DFT results

Q: What does r2SCAN-D4/SMD//B3LYP-D4 give for hydrolysis of the Si–N bond in the silicon nitride cluster model Si(NHSiH3)(NH2)2-NHSiH3 by water in aqueous solution (model with 3 extra explicit waters, reacting associatively in pure water) (remark: this method missed its lab check)?
A: The Gibbs energy of the reactant complex relative to the separated reactants (25 °C) is 7.8 kJ/mol, the Gibbs energy of the first transition state relative to the separated reactants (Si-O forms, 25 °C) is 69.5 kJ/mol, the Gibbs energy of the first intermediate relative to the separated reactants (adduct, 25 °C) is -10.2 kJ/mol, the Gibbs energy of the second transition state relative to the separated reactants (H transfer, 25 °C) is 25.7 kJ/mol, the Gibbs energy of the second intermediate relative to the separated reactants (adduct, 25 °C) is 22.8 kJ/mol and the Gibbs energy of the third intermediate relative to the separated reactants (adduct, 25 °C) is 9.3 kJ/mol.

Task: estimate the ωB97M-V/SMD//B3LYP-D4 result for Si–Si bond cleavage by water in the presence of aqueous ethylenediamine in the Si model cluster Si(SiH3)2(OH)-SiH3 (3 added explicit waters, c(etchant) = 1 mol/L, along the associative path) (remark: this method missed its lab check).
Answer: Gibbs energy of the reactant complex relative to the separated reactants (25 °C) 5.5 kJ/mol, Gibbs energy of the first transition state relative to the separated reactants (Si-O forms and H transfer, 25 °C) 40.5 kJ/mol, Gibbs energy of the first intermediate relative to the separated reactants (adduct, 25 °C) 29.7 kJ/mol, Gibbs energy of the second transition state relative to the separated reactants (Si-Si breaks and H transfer, 25 °C) 44.7 kJ/mol, Gibbs energy of the second intermediate relative to the separated reactants (with the bond broken and a new group on the center, 25 °C) 22.5 kJ/mol and Gibbs energy of the third transition state relative to the separated reactants (H transfer, 25 °C) 34.0 kJ/mol

Task: estimate the DLPNO-CCSD(T)/CBS//B3LYP-D4 plus ωB97M-V/SMD solvation result for the aqueous cleavage of the Si-O bond of Si(OCH3)2(CH=CH2)-OCH3 by OH⁻ (3 further explicit waters, etchant at 1 mol/L, associative path) (remark: this method missed its lab check).
Answer: Gibbs energy of the reactant complex relative to the separated reactants (25 °C) 34.4 kJ/mol, Gibbs energy of the first transition state relative to the separated reactants (Si-O forms, 25 °C) 75.2 kJ/mol, Gibbs energy of the intermediate relative to the separated reactants (adduct, 25 °C) 21.0 kJ/mol, Gibbs energy of the second transition state relative to the separated reactants (Si-O breaks and H transfer, 25 °C) 46.1 kJ/mol and Gibbs energy of the product complex relative to the separated reactants (25 °C) -16.4 kJ/mol

Task: estimate the r2SCAN-D4/SMD//B3LYP-D4 result for the cleavage of the Si–C bond in Si(OH)3-CH2SiH3 (model cluster for SiC or SiCO) by aqueous HF2⁻ (1 further explicit water, etchant at 1 mol/L, associative path) (remark: this method missed its lab check; with so few waters the separated reactants lie too high, so the etchant seems too reactive).
Answer: Gibbs energy of the reactant complex relative to the separated reactants (25 °C) -0.6 kJ/mol, Gibbs energy of the first transition state relative to the separated reactants (Si-F forms, 25 °C) 51.5 kJ/mol, Gibbs energy of the intermediate relative to the separated reactants (adduct, 25 °C) 42.6 kJ/mol, Gibbs energy of the second transition state relative to the separated reactants (Si-C breaks and H transfer, 25 °C) 122.3 kJ/mol and Gibbs energy of the product complex relative to the separated reactants (25 °C) -82.5 kJ/mol

Task: estimate the LC-ωPBE-D3(BJ)/SMD//B3LYP-D4 result for the aqueous cleavage of the As-O bond of As(OH)2-OAs(OH)2 (a cluster model of the native oxide of a III-V compound of As) by F⁻ (3 added explicit waters, c(etchant) = 1 mol/L, along the associative path) (remark: this method missed its lab check).
Answer: Gibbs energy of the reactant complex relative to the separated reactants (25 °C) 18.1 kJ/mol, Gibbs energy of the intermediate relative to the separated reactants (adduct, 25 °C) 61.8 kJ/mol, Gibbs energy of the second transition state relative to the separated reactants (As-O breaks, 25 °C) 67.7 kJ/mol and Gibbs energy of the product complex relative to the separated reactants (25 °C) 39.7 kJ/mol

Q: What does r2SCAN-D4/SMD//B3LYP-D4 give for HF2⁻ attack on SiH2(GeH3)–H (molecular model of SiGe) in water with rupture of the Si–H bond (3 added explicit waters, c(etchant) = 1 mol/L, along the associative path) (remark: this method missed its lab check)?
A: The Gibbs energy of the reactant complex relative to the separated reactants (25 °C) is 29.5 kJ/mol, the Gibbs energy of the first transition state relative to the separated reactants (Si-F forms, 25 °C) is 59.3 kJ/mol, the Gibbs energy of the intermediate relative to the separated reactants (adduct, 25 °C) is 52.7 kJ/mol, the Gibbs energy of the second transition state relative to the separated reactants (Si-H breaks and H transfer, 25 °C) is 62.5 kJ/mol and the Gibbs energy of the product complex relative to the separated reactants (25 °C) is -47.6 kJ/mol.

Task: estimate the ωB97M-V/C-PCM//B3LYP-D4 result for HF-mediated Si–O bond scission in the SiO2 model cluster Si(OSiH3)(OH)2-OSiH3 in water (6 added explicit waters, c(etchant) = 1 mol/L, along the associative path) (remark: this method missed its lab check).
Answer: Gibbs energy of the reactant complex relative to the separated reactants (25 °C) 31.0 kJ/mol, Gibbs energy of the first transition state relative to the separated reactants (Si-F forms, 25 °C) 68.1 kJ/mol, Gibbs energy of the first intermediate relative to the separated reactants (adduct, 25 °C) 50.7 kJ/mol, Gibbs energy of the second transition state relative to the separated reactants (2 H transfers, 25 °C) 50.5 kJ/mol, Gibbs energy of the second intermediate relative to the separated reactants (adduct, 25 °C) 42.2 kJ/mol and Gibbs energy of the product complex relative to the separated reactants (25 °C) 21.0 kJ/mol

Q: What does ωB97M-V/C-PCM//B3LYP-D4 give for the aqueous cleavage of the Si-O bond of Si(OH)3-OSi(OSiH3)3 (a cluster model of SiO2) by F⁻ (3 further explicit waters, etchant at 1 mol/L, associative path) (remark: this method missed its lab check)?
A: The Gibbs energy of the reactant complex relative to the separated reactants (25 °C) is 0.0 kJ/mol, the Gibbs energy of the first transition state relative to the separated reactants (Si-F forms, 25 °C) is 30.2 kJ/mol, the Gibbs energy of the intermediate relative to the separated reactants (adduct, 25 °C) is 2.1 kJ/mol, the Gibbs energy of the second transition state relative to the separated reactants (Si-O breaks, 25 °C) is 40.4 kJ/mol and the Gibbs energy of the product complex relative to the separated reactants (25 °C) is 26.7 kJ/mol.

Q: What does r2SCAN-D4/SMD//B3LYP-D4 give for the cleavage of the Ge–O bond by HBr in water for the Ge(OH)3-OSiH3 cluster model of oxidized SiGe (reactants plus 3 explicit H2O, preformed etchant complex conc. 1 M, associative mechanism) (remark: this method missed its lab check)?
A: The Gibbs energy of the reactant complex relative to the separated reactants (25 °C) is 13.2 kJ/mol, the Gibbs energy of the intermediate relative to the separated reactants (adduct, 25 °C) is 41.4 kJ/mol, the Gibbs energy of the second transition state relative to the separated reactants (Ge-O breaks, 25 °C) is 45.8 kJ/mol and the Gibbs energy of the product complex relative to the separated reactants (25 °C) is 24.7 kJ/mol.

Task: estimate the r2SCAN-D4/SMD//B3LYP-D4 result for the aqueous cleavage of the In-Sb bond of InCl2(H2O)-SbH2 (a cluster model of InSb) by HF (3 further explicit waters, etchant at 1 mol/L, a path on which the metal first binds the new group) (remark: this method missed its lab check; includes the metal's uptake of water; the metal may hold too few waters).
Answer: Gibbs energy of the reactant complex relative to the separated reactants (25 °C) 7.0 kJ/mol, Gibbs energy of the first transition state relative to the separated reactants (In-F forms, 25 °C) 24.8 kJ/mol, Gibbs energy of the first intermediate relative to the separated reactants (with the bond whole and a new group other than water on the metal, 25 °C) 7.4 kJ/mol, Gibbs energy of the second transition state relative to the separated reactants (H transfer, 25 °C) 92.9 kJ/mol, Gibbs energy of the second intermediate relative to the separated reactants (with the bond whole and a new group other than water on the metal, 25 °C) 47.0 kJ/mol and Gibbs energy of the product complex relative to the separated reactants (25 °C) 40.1 kJ/mol

Q: What does ωB97M-V/SMD//B3LYP-D4 give for HF-mediated Si–N bond breaking with H3O⁺ participation in the Si(NHSiH3)2(OH)-NHSiH3 cluster model of SiN_x in aqueous media (reactants plus 3 explicit H2O, preformed etchant complex conc. 1 M, associative mechanism) (remark: this method missed its lab check)?
A: The Gibbs energy of the reactant complex relative to the separated reactants (25 °C) is 8.6 kJ/mol, the Gibbs energy of the first transition state relative to the separated reactants (Si-F forms and 2 H transfers, 25 °C) is 28.3 kJ/mol, the Gibbs energy of the first intermediate relative to the separated reactants (adduct, 25 °C) is -18.5 kJ/mol, the Gibbs energy of the second transition state relative to the separated reactants (H transfer, 25 °C) is -17.0 kJ/mol, the Gibbs energy of the second intermediate relative to the separated reactants (adduct, 25 °C) is -35.6 kJ/mol and the Gibbs energy of the third transition state relative to the separated reactants (Si-N breaks, 25 °C) is -13.2 kJ/mol.

Task: estimate the DLPNO-CCSD(T)/CBS//B3LYP-D4 plus ωB97M-V/SMD solvation result for the splitting of [BF(OH)2-OH]⁻ at its B-O bond by HF with water as the solvent (3 extra explicit H2O, [etchant] = 1 M, dissociative mechanism) (remark: this method missed its lab check).
Answer: Gibbs energy of the reactant complex relative to the separated reactants (25 °C) 7.8 kJ/mol, Gibbs energy of the first transition state relative to the separated reactants (B-O breaks, 25 °C) 31.3 kJ/mol, Gibbs energy of the intermediate relative to the separated reactants (with the bond broken and nothing in its place, 25 °C) -8.4 kJ/mol, Gibbs energy of the second transition state relative to the separated reactants (B-F forms, 25 °C) 28.0 kJ/mol and Gibbs energy of the product complex relative to the separated reactants (25 °C) -20.0 kJ/mol

Task: estimate the r2SCAN-D4/SMD//B3LYP-D4 result for Si-C bond breaking by F⁻ in the water-solvated Si(OH)F2-CH3 cluster model of a low-dielectric-constant organosilicate (3 added explicit waters, c(etchant) = 1 mol/L, along the associative path) (remark: this method missed its lab check).
Answer: Gibbs energy of the reactant complex relative to the separated reactants (25 °C) 13.4 kJ/mol, Gibbs energy of the first transition state relative to the separated reactants (Si-F forms, 25 °C) 21.6 kJ/mol, Gibbs energy of the intermediate relative to the separated reactants (adduct, 25 °C) 12.0 kJ/mol, Gibbs energy of the second transition state relative to the separated reactants (Si-O forms, Si-C breaks and H transfer, 25 °C) 135.7 kJ/mol and Gibbs energy of the product complex relative to the separated reactants (25 °C) -93.3 kJ/mol

Task: estimate the r2SCAN-D4/SMD//B3LYP-D4 result for OH⁻-induced rupture of the P–O linkage of PH(O)(OCH2CH3)-OCH2CH3 in aqueous medium (3 added explicit waters, c(etchant) = 1 mol/L, along the associative path) (remark: this method missed its lab check).
Answer: Gibbs energy of the reactant complex relative to the separated reactants (25 °C) 26.9 kJ/mol, Gibbs energy of the first transition state relative to the separated reactants (P-O forms, 25 °C) 64.5 kJ/mol, Gibbs energy of the intermediate relative to the separated reactants (adduct, 25 °C) 39.9 kJ/mol, Gibbs energy of the second transition state relative to the separated reactants (P-O breaks and 2 H transfers, 25 °C) 45.8 kJ/mol and Gibbs energy of the product complex relative to the separated reactants (25 °C) -68.9 kJ/mol

Q: What does ωB97M-V/C-PCM//B3LYP-D4 give for the aqueous cleavage of the Si-O bond of Si(OH)2-O in the ring Si(OH)2O(SiH2O)3 (a cluster model of SiO2) by HF (3 added explicit waters, c(etchant) = 1 mol/L, along the associative path) (remark: this method missed its lab check)?
A: The Gibbs energy of the reactant complex relative to the separated reactants (25 °C) is 23.8 kJ/mol, the Gibbs energy of the first transition state relative to the separated reactants (Si-F forms and 2 H transfers, 25 °C) is 63.7 kJ/mol, the Gibbs energy of the first intermediate relative to the separated reactants (adduct, 25 °C) is 45.0 kJ/mol, the Gibbs energy of the second transition state relative to the separated reactants (H transfer, 25 °C) is 47.1 kJ/mol, the Gibbs energy of the second intermediate relative to the separated reactants (adduct, 25 °C) is 42.3 kJ/mol and the Gibbs energy of the third transition state relative to the separated reactants (Si-O breaks, 25 °C) is 45.3 kJ/mol.

Task: estimate the r2SCAN-D4/SMD//B3LYP-D4 result for the aqueous oxidation of the Si-Si bond of Si(GeH3)(SiH3)(OH)-SiH3 (a cluster model of SiGe) by HO2⁻ (microsolvated by 3 additional H2O, c(etchant) = 1 mol/L, oxidation in multiple steps) (remark: this method missed its lab check).
Answer: Gibbs energy of the reactant complex relative to the separated reactants (25 °C) -22.0 kJ/mol, Gibbs energy of the first transition state relative to the separated reactants (Si-O forms, 25 °C) 16.3 kJ/mol, Gibbs energy of the intermediate relative to the separated reactants (adduct, 25 °C) -8.5 kJ/mol, Gibbs energy of the second transition state relative to the separated reactants (Si-O forms, Si-Si breaks, O-O breaks and H transfer, 25 °C) -16.9 kJ/mol and Gibbs energy of the product complex relative to the separated reactants (25 °C) -524.2 kJ/mol

Task: estimate the ωB97M-V/C-PCM//B3LYP-D4 result for the aqueous cleavage of the Ge-Ge bond of GeH2(GeH3)-GeH3 (a cluster model of germanium) by water (helped by ethylenediamine) (with 3 extra water molecules treated explicitly, 1 mol L⁻¹ etchant, direct pathway involving no adduct) (remark: this method missed its lab check).
Answer: Gibbs energy of the reactant complex relative to the separated reactants (25 °C) 39.1 kJ/mol, Gibbs energy of the intermediate relative to the separated reactants (with the bond broken and a new group on the center, 25 °C) 110.1 kJ/mol, Gibbs energy of the second transition state relative to the separated reactants (H transfer, 25 °C) 131.7 kJ/mol and Gibbs energy of the product complex relative to the separated reactants (25 °C) 49.7 kJ/mol

Q: What does ωB97M-V/C-PCM//B3LYP-D4 give for the Si–O bond-breaking reaction of the SiO2 model cluster Si(OH)F2-OSiH3 with HO2⁻ (O–O bond retained) in water (3 added explicit waters, c(etchant) = 1 mol/L, along the associative path) (remark: this method missed its lab check)?
A: The Gibbs energy of the reactant complex relative to the separated reactants (25 °C) is -42.0 kJ/mol, the Gibbs energy of the first transition state relative to the separated reactants (Si-O forms, 25 °C) is 8.4 kJ/mol, the Gibbs energy of the first intermediate relative to the separated reactants (adduct, 25 °C) is -39.1 kJ/mol, the Gibbs energy of the second transition state relative to the separated reactants (Si-O forms, 25 °C) is -13.4 kJ/mol, the Gibbs energy of the second intermediate relative to the separated reactants (adduct, 25 °C) is -13.2 kJ/mol and the Gibbs energy of the third transition state relative to the separated reactants (2 H transfers, 25 °C) is 26.0 kJ/mol.

Q: What does PBE0-D3(BJ)/SMD//B3LYP-D4 give for the aqueous cleavage of the Si-O bond of Si(OSiH3)3-OSiH3 (a cluster model of SiO2) by water (3 further explicit waters, in pure water, associative path) (remark: this method missed its lab check)?
A: The Gibbs energy of the reactant complex relative to the separated reactants (25 °C) is 28.5 kJ/mol, the Gibbs energy of the first intermediate relative to the separated reactants (adduct, 25 °C) is 65.5 kJ/mol, the Gibbs energy of the second intermediate relative to the separated reactants (adduct, 25 °C) is 87.2 kJ/mol and the Gibbs energy of the product complex relative to the separated reactants (25 °C) is 27.0 kJ/mol.

Q: What does ωB97M-V/SMD//B3LYP-D4 give for the aqueous cleavage of the Si-O bond of Si(C2H5)(OH)2-OSiH3 (a cluster model of a low-k film or a silane's monolayer) by HF (3 added explicit waters, c(etchant) = 1 mol/L, along the associative path) (remark: this method missed its lab check)?
A: The Gibbs energy of the reactant complex relative to the separated reactants (25 °C) is 22.1 kJ/mol, the Gibbs energy of the first intermediate relative to the separated reactants (adduct, 25 °C) is 70.1 kJ/mol, the Gibbs energy of the second intermediate relative to the separated reactants (adduct, 25 °C) is 46.5 kJ/mol and the Gibbs energy of the product complex relative to the separated reactants (25 °C) is 12.5 kJ/mol.

Task: estimate the DLPNO-CCSD(T)/CBS//B3LYP-D4 plus ωB97M-V/SMD solvation result for OH⁻ attack on SiH(GeH3)2–H (molecular model of SiGe) in water with rupture of the Si–H bond (3 added explicit waters, c(etchant) = 1 mol/L, along the associative path) (remark: this method missed its lab check).
Answer: Gibbs energy of the reactant complex relative to the separated reactants (25 °C) 33.4 kJ/mol, Gibbs energy of the first transition state relative to the separated reactants (Si-O forms, 25 °C) 60.0 kJ/mol, Gibbs energy of the first intermediate relative to the separated reactants (adduct, 25 °C) 25.6 kJ/mol, Gibbs energy of the second transition state relative to the separated reactants (Si-H breaks, 25 °C) 80.7 kJ/mol, Gibbs energy of the second intermediate relative to the separated reactants (with the bond broken and a new group on the center, 25 °C) 66.5 kJ/mol and Gibbs energy of the product complex relative to the separated reactants (25 °C) -61.9 kJ/mol

Task: estimate the r2SCAN-D4/SMD//B3LYP-D4 result for the aqueous cleavage of the Si-N bond of Si(OH)2-NH in the ring Si(OH)2NH(SiH2NH) (a cluster model of silicon nitride) by F⁻ (3 added explicit waters, c(etchant) = 1 mol/L, along the associative path) (remark: this method missed its lab check).
Answer: Gibbs energy of the reactant complex relative to the separated reactants (25 °C) 13.4 kJ/mol, Gibbs energy of the first transition state relative to the separated reactants (Si-F forms, 25 °C) 29.9 kJ/mol, Gibbs energy of the intermediate relative to the separated reactants (adduct, 25 °C) 6.4 kJ/mol, Gibbs energy of the second transition state relative to the separated reactants (Si-N breaks and 2 H transfers, 25 °C) 2.0 kJ/mol and Gibbs energy of the product complex relative to the separated reactants (25 °C) -79.2 kJ/mol

Q: What does ωB97M-V/SMD//B3LYP-D4 give for the wet-etch step in which aqueous HCl cleaves the Si-H bond on silicon (modeled as the cluster Si(SiH3)3-H) (extra explicit H2O: 3, etchant: 1 mol/L, preassociated, pathway: direct, no adduct) (remark: this method missed its lab check)?
A: The Gibbs energy of the reactant complex relative to the separated reactants (25 °C) is 27.2 kJ/mol, the Gibbs energy of the transition state relative to the separated reactants (Si-Cl forms, Si-H breaks and H transfer, 25 °C) is 101.6 kJ/mol and the Gibbs energy of the product complex relative to the separated reactants (25 °C) is -13.2 kJ/mol.

Q: What does ωB97M-V/C-PCM//B3LYP-D4 give for hydrolytic Zr–N bond scission by H2O in aqueous solution (oxidised zirconium nitride surface modelled as a Zr(OH)3-NHZr(OH)3 cluster) (neat H₂O, hydrolytic route, 3 added explicit H₂O) (remark: this method missed its lab check; includes the metal's uptake of water; the metal may hold too few waters; forms with a further bridge, which can be much lower, were left out)?
A: The Gibbs energy of the reactant complex relative to the separated reactants (25 °C) is -179.0 kJ/mol and the Gibbs energy of the product complex relative to the separated reactants (25 °C) is -242.3 kJ/mol.

Task: estimate the DLPNO-CCSD(T)/CBS//B3LYP-D4 plus ωB97M-V/SMD solvation result for the aqueous oxidation of the Si-H bond of SiH(SiH3)2-H (a cluster model of silicon) by H2O2 with NH3 (3 additional explicit water molecules, 1 M preassociated etchant, stepwise oxidation) (remark: this method missed its lab check).
Answer: Gibbs energy of the reactant complex relative to the separated reactants (25 °C) 29.3 kJ/mol, Gibbs energy of the first transition state relative to the separated reactants (Si-O forms, 25 °C) 69.4 kJ/mol, Gibbs energy of the intermediate relative to the separated reactants (adduct, 25 °C) 63.3 kJ/mol, Gibbs energy of the second transition state relative to the separated reactants (H-O forms, Si-H breaks and O-O breaks, 25 °C) 104.7 kJ/mol and Gibbs energy of the product complex relative to the separated reactants (25 °C) -387.9 kJ/mol

Task: estimate the ωB97M-V/SMD//B3LYP-D4 result for the aqueous cleavage of the Hf-O bond of Hf(OH)3-OY(OH)2(H2O) (a cluster model of doped or mixed HfO2) by HF2⁻ (plus 3 explicit H2O, etchant conc. 1 M, route beginning with attachment of the incoming group to the metal) (remark: this method missed its lab check; includes the metal's uptake of water; the metal may hold too few waters; forms with a further bridge, which can be much lower, were left out).
Answer: Gibbs energy of the reactant complex relative to the separated reactants (25 °C) -101.1 kJ/mol, Gibbs energy of the first transition state relative to the separated reactants (Hf-F forms, 25 °C) -72.4 kJ/mol, Gibbs energy of the first intermediate relative to the separated reactants (with the bond whole and a new group other than water on the metal, 25 °C) -153.8 kJ/mol, Gibbs energy of the second transition state relative to the separated reactants (H transfer, 25 °C) -111.6 kJ/mol, Gibbs energy of the second intermediate relative to the separated reactants (with the bond whole and a new group other than water on the metal, 25 °C) -121.1 kJ/mol and Gibbs energy of the product complex relative to the separated reactants (25 °C) -163.4 kJ/mol

Q: What does ωB97M-V/C-PCM//B3LYP-D4 give for HF-mediated Ge–Si bond scission in the SiGe model cluster GeHF2-SiH3 in water (with 3 extra water molecules treated explicitly, 1 mol L⁻¹ etchant, direct pathway involving no adduct) (remark: this method missed its lab check)?
A: The Gibbs energy of the reactant complex relative to the separated reactants (25 °C) is 21.0 kJ/mol, the Gibbs energy of the transition state relative to the separated reactants (Ge-F forms, Ge-Si breaks and 3 H transfers, 25 °C) is 191.6 kJ/mol and the Gibbs energy of the product complex relative to the separated reactants (25 °C) is 5.7 kJ/mol.

Q: What does ωB97M-V/C-PCM//B3LYP-D4 give for the Si-O hydrolysis step in acidic wet etching of SiO2 (modeled by the Si(OSiH3)2F-OSiH3 cluster) with aqueous H3O⁺ (3 added explicit waters, c(etchant) = 1 mol/L, along the associative path) (remark: this method missed its lab check; probably too high, as the hydronium must stay beside the bond)?
A: The Gibbs energy of the reactant complex relative to the separated reactants (25 °C) is 48.1 kJ/mol, the Gibbs energy of the first transition state relative to the separated reactants (Si-O forms, 25 °C) is 85.2 kJ/mol, the Gibbs energy of the intermediate relative to the separated reactants (adduct, 25 °C) is 86.1 kJ/mol, the Gibbs energy of the second transition state relative to the separated reactants (Si-O breaks and 2 H transfers, 25 °C) is 108.8 kJ/mol and the Gibbs energy of the product complex relative to the separated reactants (25 °C) is 64.1 kJ/mol.

Q: What does ωB97M-V/SMD//B3LYP-D4 give for the aqueous cleavage of the B-O bond of B(OH)2-OPO(OH)2 (a cluster model of borophosphosilicate glass) by HF2⁻ (3 added explicit waters, c(etchant) = 1 mol/L, along the associative path) (remark: this method missed its lab check)?
A: The Gibbs energy of the reactant complex relative to the separated reactants (25 °C) is -28.6 kJ/mol, the Gibbs energy of the first transition state relative to the separated reactants (B-F forms and H transfer, 25 °C) is 4.5 kJ/mol, the Gibbs energy of the intermediate relative to the separated reactants (adduct, 25 °C) is -28.8 kJ/mol, the Gibbs energy of the second transition state relative to the separated reactants (B-O breaks, 25 °C) is -14.0 kJ/mol and the Gibbs energy of the product complex relative to the separated reactants (25 °C) is -37.1 kJ/mol.

Task: estimate the ωB97M-V/SMD//B3LYP-D4 result for the aqueous cleavage of the Zn-O bond of Zn(OH)(H2O)2-OZn(OH)(H2O)2 (a cluster model of an oxide of In, Ga, Zn or Sn, such as IGZO or ITO) by Cl⁻ (plus 3 explicit H2O, etchant conc. 1 M, route beginning with attachment of the incoming group to the metal) (remark: this method missed its lab check; includes the metal's uptake of water; the metal may hold too few waters; forms with a further bridge, which can be much lower, were left out).
Answer: Gibbs energy of the reactant complex relative to the separated reactants (25 °C) -4.0 kJ/mol, Gibbs energy of the first transition state relative to the separated reactants (Zn-Cl forms, 25 °C) 5.7 kJ/mol, Gibbs energy of the intermediate relative to the separated reactants (with the bond whole and a new group other than water on the metal, 25 °C) -26.7 kJ/mol, Gibbs energy of the second transition state relative to the separated reactants (Zn-O breaks and H transfer, 25 °C) 10.0 kJ/mol and Gibbs energy of the product complex relative to the separated reactants (25 °C) -14.8 kJ/mol

Task: estimate the LC-ωPBE-D3(BJ)/SMD//B3LYP-D4 result for H3PO4-mediated Si–O bond scission in the SiO2 model cluster SiF3-OSi(OH)F2 in water (3 added explicit waters, c(etchant) = 1 mol/L, along the associative path) (remark: this method missed its lab check).
Answer: Gibbs energy of the reactant complex relative to the separated reactants (25 °C) 4.3 kJ/mol, Gibbs energy of the first intermediate relative to the separated reactants (adduct, 25 °C) -14.6 kJ/mol, Gibbs energy of the second transition state relative to the separated reactants (Si-O forms, 25 °C) 11.4 kJ/mol, Gibbs energy of the second intermediate relative to the separated reactants (adduct, 25 °C) 7.5 kJ/mol, Gibbs energy of the third transition state relative to the separated reactants (Si-O breaks and H transfer, 25 °C) 35.2 kJ/mol and Gibbs energy of the product complex relative to the separated reactants (25 °C) 19.7 kJ/mol

Task: estimate the LC-ωPBE-D3(BJ)/SMD//B3LYP-D4 result for H3PO4-mediated Zr–O bond scission in the ZrO2 model cluster ZrF3-OZr(OH)3 in water (plus 3 explicit H2O, etchant conc. 1 M, route beginning with attachment of the incoming group to the metal) (remark: this method missed its lab check; includes the metal's uptake of water; the metal may hold too few waters; forms with a further bridge, which can be much lower, were left out).
Answer: Gibbs energy of the reactant complex relative to the separated reactants (25 °C) -92.5 kJ/mol, Gibbs energy of the first transition state relative to the separated reactants (Zr-O forms, 25 °C) -71.9 kJ/mol, Gibbs energy of the first intermediate relative to the separated reactants (with the bond whole and a new group other than water on the metal, 25 °C) -129.4 kJ/mol, Gibbs energy of the second transition state relative to the separated reactants (2 H transfers, 25 °C) -95.2 kJ/mol, Gibbs energy of the second intermediate relative to the separated reactants (with the bond whole and a new group other than water on the metal, 25 °C) -132.7 kJ/mol and Gibbs energy of the third transition state relative to the separated reactants (Zr-O forms, 25 °C) -98.5 kJ/mol